Computed values

LDA+SOC gives zinc-blende germanium carbide (F4̄3m, cubic) (remark: doubtful: it includes the strain energy of another functional's geometry) a ΔE_mix vs. Fd3̄m Ge and Fd3̄m C of 418.0 meV per atom.